Simulation summary

Compound; Symmetry; System; Theory; Remark; log₁₀ of the cobalt self-diffusion coefficient (or its upper limit) from molecular dynamics with a universal machine-learning potential at 1200 K with 2% of Co sites vacant [cm²/s]
ScCo3B2; P6/mmm; element: Co, temperature: 1200, vacancies: 2; PET-OMat, by classical dynamics; an upper limit; -8.05